Calculated properties

Task: estimate the SevenNet-l3i5 (machine-learned potential) result for RbKSeBr₃Cl₃ in R3m (remark: doubtful: it includes the strain energy of another functional's geometry).
Answer: energy of mixing from K2SeBr3Cl3 and Rb2SeBr3Cl3 in the R-3m structure 0.847 meV/atom